First-principles data

r2SCAN run on CrFe5Al4 (space group P4/mmm) finished: minimum chromium–iron bond distance d_min = 2.45 Å, minimum iron–aluminum bond distance d_min = 2.48 Å